{"formula": "MgRhIn", "sg": "#131", "xc": "r2SCAN", "K_0 [GPa]": 96}